First-principles data

[DFT-PBEsol] one Sb adatom at the triangular-microfaceted B step of the Rh(111) surface: first-neighbor distance to Rh at the foot of the step = 2.64 Å, Bader charge at the foot of the step = 0.43 e, size of the Hirshfeld local spin moment at the step foot = 0.00 μ_B